[PBE0-D3(BJ)//ωB97X-D3(BJ)] the gas-phase dissociative ionization e⁻ + SiMe2(OMe)2 → SiMe2(OMe)⁺ + OCH3 + 2 e⁻ (remark: not checked against measurements): thermochemical threshold at 0 K = 10.91 eV
[B2GP-PLYP-D3(BJ)//ωB97X-D3(BJ)] the gas-phase dissociative electron attachment e⁻ + Rh(hfac) → Rh⁻ + hfac, hfac: hexafluoroacetylacetonato (remark: not checked against measurements; a ground state's spin is unsure; an atom's spin-orbit lowering may be too small): thermochemical threshold at 0 K = 2.91 eV
[CCSD(T)//ωB97X-D3(BJ)] the gas-phase dissociative ionization e⁻ + W(O)Me → WMe + O⁺ + 2 e⁻ (remark: not checked against measurements; a large triples correction): thermochemical threshold at 0 K = 20.84 eV
[PBE0-D3(BJ)//ωB97X-D3(BJ)] gas-phase dissociative ionization e⁻ + SnH(OMe)3 → Sn(OMe)3⁺ + H + 2 e⁻ (remark: not checked against measurements): thermochemical threshold at 0 K = 10.45 eV
[r2SCAN-D4//ωB97X-D3(BJ)] formation of the TeI⁺/H⁻ ion pair in electron collisions with free TeHI molecules (remark: not checked against measurements): thermochemical threshold at 0 K = 10.08 eV
[CCSD(T)//ωB97X-D3(BJ)] ionizing collision of an electron with a free CFI molecule producing CI + F⁺ + 2e: thermochemical threshold at 0 K = 22.19 eV
[ωB97M-V//ωB97X-D3(BJ)] gas-phase EI fragmentation CFCl2Br + e⁻ → [CFClBr]⁺ + Cl + 2e⁻: thermochemical threshold at 0 K = 11.24 eV
[B2GP-PLYP-D3(BJ)//ωB97X-D3(BJ)] Sn(SH)2⁺ + SH⁻ channel in the electron-impact ion-pair dissociation of gas-phase Sn(SH)3 (remark: not checked against measurements): thermochemical threshold at 0 K = 7.82 eV
[r2SCAN-D4//ωB97X-D3(BJ)] gas-phase dissociative electron attachment e⁻ + Mo(NtBu)2(NH2) → Mo(NtBu)2⁻ + NH2 (remark: not checked against measurements): thermochemical threshold at 0 K = 2.69 eV
[CCSD(T)//ωB97X-D3(BJ)] the gas-phase dissociative electron attachment e⁻ + As(OMe)2 → As(OMe) + OCH3⁻ (remark: not checked against measurements): thermochemical threshold at 0 K = 1.52 eV
[ωB97M-V//ωB97X-D3(BJ)] the gas-phase dissociative ionization e⁻ + SnCl2(OEt) → SnCl2⁺ + OEt + 2 e⁻ (remark: not checked against measurements; a structure keeps a stray imaginary mode): thermochemical threshold at 0 K = 11.21 eV
[PBE0-D3(BJ)//ωB97X-D3(BJ)] gas-phase dissociative ionization e⁻ + NiCl2(NCMe) → NiCl(NCMe) + Cl⁺ + 2 e⁻, NCMe: acetonitrile (remark: not checked against measurements; the double hybrid and the other functionals disagree): thermochemical threshold at 0 K = 15.98 eV
[ωB97M-V//ωB97X-D3(BJ)] gas-phase dissociative electron attachment e⁻ + dmbd → CH3C(CH2)C(CH)CH3 + H⁻, parent molecule: 2,3-dimethyl-1,3-butadiene (remark: not checked against measurements): thermochemical threshold at 0 K = 4.00 eV
[CCSD(T)//ωB97X-D3(BJ)] dissociative attachment of an electron to an isolated W(NH2) molecule yielding NH2⁻ and atomic W (remark: not checked against measurements; includes a large, rough spin-orbit shift; a ground state's spin is unsure): thermochemical threshold at 0 K = 3.08 eV
[B2GP-PLYP-D3(BJ)//ωB97X-D3(BJ)] the gas-phase dissociative electron attachment e⁻ + Ge(OEt)4 → Ge(OEt)3⁻ + OEt (remark: not checked against measurements; a structure keeps a stray imaginary mode): thermochemical threshold at 0 K = 1.42 eV
[B2GP-PLYP-D3(BJ)//ωB97X-D3(BJ)] dissociative electron attachment to gas-phase CCl2BrI yielding CCl2Br⁻ + I (remark: not checked against measurements): thermochemical threshold at 0 K = -0.41 eV